When Tb₃Cu₃Sb₄ [I4̄3d, No. 220] is calculated with r²SCAN, the nearest-neighbour Cu–Sb distance is 2.65 Å and the nearest-neighbour Tb–Cu distance is 2.93 Å. We ran r²SCAN shifted to the HSE06 gap on BaPt(AsO4)2 [C2/m] and found that its refractive index at 589 nm for light polarized at 16° to a is 1.94, its index of refraction for b-polarized light (589 nm) is 1.95 and its principal refractive index at 589 nm (axis inclined 11° to c) is 2.01. We ran r²SCAN on Rb₃Bi(PO₄)₂ [P3̄m1, No. 164] and found that its 4p orbital population per Rb atom (occupied states) is 6.0, its DOS-weighted average of E − E_VBM over occupied Rb 4p states is -9.20 eV, its 6s orbital population per Bi atom (occupied states) is 1.8, its DOS-weighted average of E − E_VBM over occupied Bi 6s states is -7.79 eV, its 6p orbital population per Bi atom (occupied states) is 1.2 and its DOS-weighted average of E − E_VBM over occupied Bi 6p states is -5.39 eV. We ran r²SCAN on YZnGa [P6₃/mmc, No. 194] and found that its nearest-neighbour Zn–Ga distance is 2.51 Å and its nearest-neighbour Y–Ga distance is 3.11 Å.